Calculated properties

harmonic transition-state theory on RPBE//rev-vdW-DF2 predicts that the surface step MoCl_ads → Mo_ads + Cl_ads on Mo3Si(110) (Si-terminated) with 5.9 O per nm² preadsorbed (1.35 nm² cell) (remark: the layer rearranges into a higher form than its reference, and a lower one may exist; the barrier may be too high, as the path starts above the reactants' lowest state) has a log10 of the site-normalized backward rate constant in s⁻¹ at unit coverages, 300 °C of 9.6. harmonic transition-state theory on RPBE//rev-vdW-DF2 gives O3* dissociation to O2* and O* on the Ir(111) surface with 1.2 preadsorbed EtCp ligands per nm² (1.61 nm² cell) (remark: no saddle, as the path falls straight to the products) a log10 of the site-normalized backward rate constant in s⁻¹ at unit coverages, 300 °C of -4.3 and a log10 of the reactive sticking coefficient at 300 °C, neglecting site blocking by the layer of 0.0. harmonic transition-state theory on r2SCAN+rVV10//rev-vdW-DF2 predicts that the cleavage of adsorbed Si3H8 to adsorbed SiH3SiHSiH3 plus adsorbed H on Ru/Si-terminated CsCl-type RuSi(110) precovered to 6.2 CO per nm² (0.97 nm² cell) (remark: the same calculation in rev-vdW-DF2 missed its lab check on clean surfaces' barriers; an adsorbed state may be short-lived; the barrier may be too high, as the path starts above the reactants' lowest state) has a log10 of the site-normalized backward rate constant in s⁻¹ at unit coverages, 300 °C of 3.4. harmonic transition-state theory on r2SCAN+rVV10//rev-vdW-DF2 predicts that the surface reaction Al(CH3CH(CH2)CH3)(C5H5)* → Al(CH3CH(CH2)CH3)* + C5H5* on RuAl(110) (Al/Ru termination) (remark: the same calculation in rev-vdW-DF2 missed its lab check on barriers; the slab's lower magnetic state isn't used) has a log10 of the site-normalized backward rate constant in s⁻¹ at unit coverages, 300 °C of 6.5. harmonic transition-state theory on optB88-vdW//rev-vdW-DF2 predicts that fluorine-assisted abstraction SiH4* + F* → SiH3* + HF* on Mo(321) precovered with 10.8 F per nm² (1.11 nm² cell) (remark: the same calculation in rev-vdW-DF2 missed its lab check on clean surfaces' barriers; the layer rearranges into a higher form than its reference, and a lower one may exist) has a log10 of the site-normalized backward rate constant in s⁻¹ at unit coverages, 300 °C of 3.9. harmonic transition-state theory on RPBE//rev-vdW-DF2 predicts that the SiCl4* → SiCl3* + Cl* step on Si-terminated NiSi2(111) at a CH3 precoverage of 3.5 nm⁻² (1.15 nm² cell) (remark: the saddle is mainly another motion than the bond's breaking) has a log10 of the site-normalized backward rate constant in s⁻¹ at unit coverages, 300 °C of -4.1 and a log10 of the reactive sticking coefficient at 300 °C, neglecting site blocking by the layer of -18.3. harmonic transition-state theory on RPBE//rev-vdW-DF2 gives the dissociation of adsorbed SiH3Cl into adsorbed SiH3 and Cl on Co/Si-terminated CoSi(100) at a preadsorbed Si coverage of 13.7 nm⁻² (1.17 nm² cell) a log10 of the site-normalized backward rate constant in s⁻¹ at unit coverages, 300 °C of -6.6 and a log10 of the reaction probability per incident gas molecule at 300 °C of -12.0. harmonic transition-state theory on r2SCAN+rVV10//rev-vdW-DF2 predicts that the dissociation of adsorbed H2 into 2 H adatoms on Rh(211) at a Cp coverage of 2.2 nm⁻² (1.78 nm² cell) (remark: the same calculation in rev-vdW-DF2 missed its lab check on clean surfaces' barriers; the layer rearranges into a higher form than its reference, and a lower one may exist; the slab's lower magnetic state isn't used) has a log10 of the site-normalized backward rate constant in s⁻¹ at unit coverages, 300 °C of 5.6 and a log10 of the reactive sticking coefficient at 300 °C, neglecting site blocking by the layer of -0.1. harmonic transition-state theory on optB88-vdW//rev-vdW-DF2 gives the reaction Ru(PhEt)(chd)* → Ru(PhEt)* + chd* on Ru(10-15) (PhEt: ethylbenzene, chd: 1,3-cyclohexadiene) (remark: the same calculation in rev-vdW-DF2 missed its lab check on barriers; an adsorbate's ring lies on the surface, and has nearly left its metal) a log10 of the site-normalized backward rate constant in s⁻¹ at unit coverages, 300 °C of 1.0. harmonic transition-state theory on RPBE//rev-vdW-DF2 gives the SiH3CH3* → SiH2CH3* + H* step on Si-terminated NbSi2(10-12) at a CH3O precoverage of 7.8 nm⁻² (1.53 nm² cell) (remark: the surface itself rearranges; an adsorbed state may be short-lived; the layer rearranges into a higher form than its reference, and a lower one may exist; the barrier may be far too high, as the top wasn't joined to the reactant; no saddle, as the path falls straight to the products) a log10 of the site-normalized backward rate constant in s⁻¹ at unit coverages, 300 °C of 7.5. harmonic transition-state theory on r2SCAN+rVV10//rev-vdW-DF2 predicts that Al(acac)Cl2* = AlCl2* + acac* on NiAl(100) (Al-terminated) (acac: acetylacetonate) (remark: the same calculation in rev-vdW-DF2 missed its lab check on barriers; DFT didn't follow the whole path) has a log10 of the site-normalized backward rate constant in s⁻¹ at unit coverages, 300 °C of 10.2 and a log10 of the reaction probability per incident gas molecule at 300 °C of 0.0. harmonic transition-state theory on RPBE//rev-vdW-DF2 predicts that the reaction SiH3Cl* → SiH2Cl* + H* on Si-terminated tetragonal MoSi2(112) precovered with 4.0 N(CH3)2 per nm² (1.24 nm² cell) has a log10 of the site-normalized backward rate constant in s⁻¹ at unit coverages, 300 °C of 1.9 and a log10 of the reactive sticking coefficient at 300 °C, neglecting site blocking by the layer of -17.5. harmonic transition-state theory on r2SCAN+rVV10//rev-vdW-DF2 predicts that AlH(CH3)2(ad) → Al(CH3)2(ad) + H(ad) on Al/Ir-terminated IrAl(110) precovered with 3.9 × 10¹⁴ Al atoms/cm² (1.02 nm² cell) (remark: the same calculation in rev-vdW-DF2 missed its lab check on clean surfaces' barriers; no saddle was found on the path) has a log10 of the site-normalized backward rate constant in s⁻¹ at unit coverages, 300 °C of 2.3 and a log10 of the reaction probability per incident gas molecule at 300 °C of 0.0. harmonic transition-state theory on RPBE//rev-vdW-DF2 gives the reaction Cu(CH3CH(CH2)CH3)* + H* → Cu* + CH3CH(CH3)CH3* on Al/Cu-terminated θ-CuAl2(101) (remark: the barrier may be far too high, as the path may not begin at the reactant's lowest pose; the path may not begin at the reactant's pose) a log10 of the site-normalized backward rate constant in s⁻¹ at unit coverages, 300 °C of -1.9. harmonic transition-state theory on rev-vdW-DF2 gives the reaction SiI3OCH(CH3)2* → CH3CH(CH3)O* + SiI3* on Si/Ti-terminated Ti5Si3(0001) (remark: this method missed its lab check on barriers; the program warned about an electronic state; it probably has a faster way to split; further bonds break past the saddle) a log10 of the site-normalized backward rate constant in s⁻¹ at unit coverages, 300 °C of -10.1 and a log10 of the reaction probability per incident gas molecule at 300 °C of 0.0. harmonic transition-state theory on r2SCAN+rVV10//rev-vdW-DF2 gives the reaction (Cp)* → cyclo[CCHCHCHCH]* + H* on Ni-terminated δ-Ni2Si(100) (axes b < a < c) precovered with 15.3 Si per nm² (1.05 nm² cell) (remark: the same calculation in rev-vdW-DF2 missed its lab check on clean surfaces' barriers; the barrier may be too high, as the path starts above the reactants' lowest state) a log10 of the site-normalized backward rate constant in s⁻¹ at unit coverages, 300 °C of 0.5. harmonic transition-state theory on r2SCAN+rVV10//rev-vdW-DF2 predicts that the decomposition of surface-bound SiH3Cl to surface-bound SiH3 and Cl on Si-terminated PtSi(011) (b < a < c) bearing an Si precoverage of 15.8 per nm² (1.58 nm² cell) (remark: the same calculation in rev-vdW-DF2 missed its lab check on clean surfaces' barriers; the surface itself rearranges; the layer rearranges into a lower form than its reference; the search may have missed a lower arrangement of the layer) has a log10 of the site-normalized backward rate constant in s⁻¹ at unit coverages, 300 °C of -2.5. harmonic transition-state theory on optB88-vdW//rev-vdW-DF2 gives the reaction N2* → 2 N* on Si-terminated tetragonal WSi2(112) precovered with 14.5 Si per nm² (1.24 nm² cell) (remark: the same calculation in rev-vdW-DF2 missed its lab check on clean surfaces' barriers; the barrier may be far too high, as the path may not begin at the reactant's lowest pose; the search may have missed a lower arrangement of the layer) a log10 of the site-normalized backward rate constant in s⁻¹ at unit coverages, 300 °C of -22.1 and a log10 of the reaction probability per incident gas molecule at 300 °C of -8.8. harmonic transition-state theory on optB88-vdW//rev-vdW-DF2 gives the reaction Co(acac)3* → Co(acac)2* + acac* on Si-terminated CoSi2(111) precovered with 4.0 Si per nm² (1.49 nm² cell, acac: acetylacetonate) (remark: the same calculation in rev-vdW-DF2 missed its lab check on clean surfaces' barriers; the surface itself rearranges; DFT didn't follow the whole path) a log10 of the site-normalized backward rate constant in s⁻¹ at unit coverages, 300 °C of -2.0. harmonic transition-state theory on rev-vdW-DF2 gives the dissociation of adsorbed SiH3Cl into adsorbed SiH2Cl and H on the Si-terminated C54-TiSi2(111) surface precovered with 4.4 CH3CH(CH3)O/nm² (1.36 nm² cell) (remark: this method missed its lab check on clean surfaces' barriers; the surface itself rearranges; the layer rearranges into a higher form than its reference, and a lower one may exist; the layer has a lower arrangement that the search missed; counts from the reactant's rearranged layer; the top may be too high, as its layer is in a higher form than the reactant's; the search may have missed a lower arrangement of the layer) a log10 of the site-normalized backward rate constant in s⁻¹ at unit coverages, 300 °C of 10.2. harmonic transition-state theory on optB88-vdW//rev-vdW-DF2 gives the reaction SiH3I* → SiH2I* + H* on Si-terminated ZrSi2(021) (axes c < a < b) (remark: the same calculation in rev-vdW-DF2 missed its lab check on barriers; a pose with a barely broken bond is lower) a log10 of the site-normalized backward rate constant in s⁻¹ at unit coverages, 300 °C of 0.8. harmonic transition-state theory on r2SCAN+rVV10//rev-vdW-DF2 gives the surface reaction Mo(NH3)Br3(ads) → Mo(HBr)(NH2)Br2(ads) on Mo/N-terminated β-Mo2N(001) (remark: the same calculation in rev-vdW-DF2 missed its lab check on barriers; the barrier may be too low, as DFT didn't follow the whole path; the barrier may be far too high, as the path may not begin at the reactant's lowest pose) a log10 k_r (s⁻¹) for the reverse reaction at 300 °C of 7.3. harmonic transition-state theory on RPBE//rev-vdW-DF2 gives the reaction Al(CH3CH(CH2)CH3)2(Me-amd)* → Al(CH3CH(CH2)CH3)(Me-amd)* + CH3CH(CH2)CH3* on Al/Cu-terminated η2-CuAl(001) (axes b < c < a) (Me-amd: N,N'-dimethylacetamidinate) a log10 of the site-normalized backward rate constant in s⁻¹ at unit coverages, 300 °C of 0.7 and a log10 of the reaction probability per incident gas molecule at 300 °C of -13.4. harmonic transition-state theory on RPBE//rev-vdW-DF2 predicts that CH2C* → CHC* + H* on C-precovered, Al-terminated Al3Ti(110) (10.7 C/nm²) (1.4 nm² cell) (remark: the surface itself rearranges; the layer rearranges into a higher form than its reference, and a lower one may exist; the layer rearranges into a lower form than its reference; the layer has a lower arrangement that the search missed; counts from the reactant's rearranged layer; may include a further rebuilding of the surface) has a log10 of the site-normalized backward rate constant in s⁻¹ at unit coverages, 300 °C of 3.7. harmonic transition-state theory on r2SCAN+rVV10//rev-vdW-DF2 predicts that the reaction NiCp(NO)* → Ni(cyclo[CCHCHCHCH])(NO)* + H* on Ni/Si-terminated NiSi(010) (axes b < a < c) (remark: the same calculation in rev-vdW-DF2 missed its lab check on barriers; an adsorbate's ring lies on the surface, and has nearly left its metal) has a log10 of the site-normalized backward rate constant in s⁻¹ at unit coverages, 300 °C of -1.5. harmonic transition-state theory on RPBE//rev-vdW-DF2 gives H elimination from adsorbed SiH2Cl2 to adsorbed SiHCl2 on Si-terminated IrSi(011) (lattice axes b < a < c) carrying 5.1 F/nm² (1.57 nm² cell) a log10 of the site-normalized backward rate constant in s⁻¹ at unit coverages, 300 °C of 4.9. harmonic transition-state theory on rev-vdW-DF2 predicts that the surface reaction Pt(cyclo[CCHCHCHCH])_ads → Pt_ads + cyclo[CCHCHCHCH]_ads on Pt(111) (remark: this method missed its lab check on barriers; the saddle has no imaginary mode on a rigid slab) has a log10 of the site-normalized backward rate constant in s⁻¹ at unit coverages, 300 °C of 10.4.